Within hybrid DFT (HSE06), the (110) surface of TaTcIrAl (F-43m) (8.7 Å film) is found to have a work function of 4.7 eV.